Compound; Case; Method; Remark; Activation barrier from the adsorbed reactant [eV]
surface reaction HCOOH(ads) → HCO(ads) + OH(ads) on CO-covered Rh(111) (9.9 CO per nm²); periodic surface cell of 1.01 square nanometres; RPBE//rev-vdW-DF2; "the barrier may be too high, as the path starts above the reactants' lowest state; the reactant is unbound in this method, so this means little"; 1.96